First-principles data

At the DFT (r2SCAN) level, orthorhombic Ho3In5 in Cmcm, orthorhombic shows a C44 of 18.4 GPa, a C55 of 24.8 GPa and a C66 of 34.4 GPa.
According to DFT (r2SCAN), hexagonal Sr2CaAu6 in P6/mmm, hexagonal has a C11 of 119 GPa, a C12 of 94.9 GPa, a C13 of 35.9 GPa, a C33 of 56.2 GPa and a C44 of 20.1 GPa.
According to DFT (r2SCAN), triclinic Gd3(BO3)S3 in P-1, triclinic has a C45 of 3.6 GPa, a C46 of 1.6 GPa and a C56 of -2.7 GPa.
According to DFT (r2SCAN), cubic Pt2Ga2O7 in Fd-3m, cubic has a C11 of 446 GPa, a C12 of 115 GPa and a C44 of 72.5 GPa.
According to r²SCAN+rVV10, triclinic C7H15ClN2O4 in P1, triclinic has a C45 of 1.1 GPa, a C46 of -1.3 GPa and a C56 of 2.1 GPa.
At the DFT (r2SCAN) level, rhombohedral Cu2NiTi3S8 in R-3m, rhombohedral shows a C11 of 159 GPa, a C12 of 66.8 GPa, a C13 of 64.3 GPa, a C33 of 162 GPa, a C44 of 29.2 GPa and a C14 of 5.1 GPa.
According to DFT (r2SCAN), MoCoIr2 in Amm2 has a C44 of 185 GPa, a C55 of 140 GPa and a C66 of 134 GPa.
According to DFT (r2SCAN), Fe5Pt6Ge in Immm has a C44 of 73.3 GPa, a C55 of 138 GPa and a C66 of 93.2 GPa.
At the DFT (r2SCAN) level, orthorhombic Hf3NbRu4 in Pmmm, orthorhombic shows a C11 of 366 GPa, a C12 of 144 GPa, a C13 of 145 GPa, a C22 of 338 GPa, a C23 of 171 GPa and a C33 of 341 GPa.
At the DFT (r2SCAN) level, monoclinic Ca2Mn2C3 in C2/m, monoclinic shows a C11 of 228 GPa, a C12 of 52.6 GPa, a C13 of 52.9 GPa, a C22 of 182 GPa, a C23 of 61.4 GPa and a C33 of 174 GPa.
According to DFT (r2SCAN), cubic VCr2Ru in F-43m, cubic has a C11 of 317 GPa, a C12 of 87.5 GPa and a C44 of 92.0 GPa.
At the DFT (r2SCAN) level, orthorhombic K2Cu(CO3)2 in Fdd2, orthorhombic shows a C44 of 9.7 GPa, a C55 of 7.4 GPa and a C66 of 27.9 GPa.
According to DFT (r2SCAN), triclinic Ga8Al in P-1, triclinic has a C24 of -2.1 GPa, a C25 of -6.7 GPa, a C26 of -2.8 GPa, a C34 of 12.1 GPa, a C35 of -2.2 GPa and a C36 of -1.7 GPa.
At the r²SCAN+rVV10 level, monoclinic PdSnSe4 in C2/m, monoclinic shows a C11 of 45.6 GPa, a C12 of 23.4 GPa, a C13 of 21.0 GPa, a C22 of 126 GPa, a C23 of 37.8 GPa and a C33 of 123 GPa.
According to DFT (r2SCAN), tetragonal diplatinum silicide has a C11 of 324 GPa, a C12 of 225 GPa, a C13 of 174 GPa, a C33 of 279 GPa, a C44 of 61.6 GPa and a C66 of 171 GPa.
According to DFT (r2SCAN), triclinic Y3CoZn in P-1, triclinic has a C45 of -3.8 GPa, a C46 of 0.6 GPa and a C56 of -2.4 GPa.
At the DFT (r2SCAN) level, rhombohedral Ca2MnIr3 in R-3m, rhombohedral shows a C11 of 234 GPa, a C12 of 130 GPa, a C13 of 78.9 GPa, a C33 of 207 GPa, a C44 of 46.3 GPa and a C14 of 6.6 GPa.
At the DFT (r2SCAN) level, Sr4CaAu2O8 in I4/mmm shows a C11 of 148 GPa, a C12 of 142 GPa, a C13 of 35.7 GPa, a C33 of 206 GPa, a C44 of 28.4 GPa and a C66 of 88.8 GPa.
At the DFT (r2SCAN) level, monoclinic Hf4FeCuP2 in Pm, monoclinic shows a C44 of 133 GPa, a C55 of 88.8 GPa, a C66 of 109 GPa, a C15 of -9.7 GPa, a C25 of 10.9 GPa and a C35 of -9.6 GPa.
At the r²SCAN+rVV10 level, tetragonal La5P4O in I4, tetragonal shows a C16 of -11.5 GPa.
At the DFT (r2SCAN) level, monoclinic GaZrF5 in P21/c, monoclinic shows a C44 of 56.8 GPa, a C55 of 17.1 GPa, a C66 of 19.6 GPa, a C15 of -5.3 GPa, a C25 of -17.9 GPa and a C35 of -30.6 GPa.
According to DFT (r2SCAN), monoclinic CsCr5S8 in C2/m, monoclinic has a C11 of 118 GPa, a C12 of 34.7 GPa, a C13 of 35.7 GPa, a C22 of 155 GPa, a C23 of 35.4 GPa and a C33 of 109 GPa.
According to r²SCAN+U, triclinic MgV2O2(PO4)2 in P1, triclinic has a C45 of 14.4 GPa, a C46 of 11.0 GPa and a C56 of 9.8 GPa.
According to DFT (r2SCAN), monoclinic Mn2Se3 in C2/m, monoclinic has a C11 of 87.7 GPa, a C12 of 24.0 GPa, a C13 of 23.5 GPa, a C22 of 97.2 GPa, a C23 of 26.4 GPa and a C33 of 68.4 GPa.
At the r²SCAN+rVV10 level, tetragonal LaCoB in P4/nmm, tetragonal shows a C11 of 195 GPa, a C12 of 54.2 GPa, a C13 of 28.7 GPa, a C33 of 73.1 GPa, a C44 of 22.9 GPa and a C66 of 96.1 GPa.
According to r²SCAN+U, triclinic MnFe3Sb2(PO4)6 in P1, triclinic has a C24 of -7.9 GPa, a C25 of -6.5 GPa, a C26 of 5.7 GPa, a C34 of -23.0 GPa, a C35 of 4.7 GPa and a C36 of -2.2 GPa.
At the DFT (r2SCAN) level, monoclinic Cu2Au8In in C2/m, monoclinic shows a C11 of 171 GPa, a C12 of 133 GPa, a C13 of 112 GPa, a C22 of 172 GPa, a C23 of 127 GPa and a C33 of 175 GPa.
According to DFT (r2SCAN), cubic Y6In2O in Fm-3m, cubic has a C11 of 95.2 GPa, a C12 of 50.4 GPa and a C44 of 41.1 GPa.
At the DFT (r2SCAN) level, monoclinic Na2AgF6 in P21/c, monoclinic shows a C11 of 43.5 GPa, a C12 of 13.9 GPa, a C13 of 9.4 GPa, a C22 of 30.5 GPa, a C23 of 15.8 GPa and a C33 of 30.5 GPa.
According to DFT (r2SCAN), tetragonal HfPtAg in P4/nmm, tetragonal has a C11 of 208 GPa, a C12 of 150 GPa, a C13 of 98.0 GPa, a C33 of 268 GPa, a C44 of 61.2 GPa and a C66 of 120 GPa.
At the DFT (r2SCAN) level, monoclinic KNaCuP2O7 in P21/c, monoclinic shows a C46 of 1.4 GPa.
According to DFT (r2SCAN), monoclinic Zr2O(AsO4)2 in C2/m, monoclinic has a C46 of -0.2 GPa.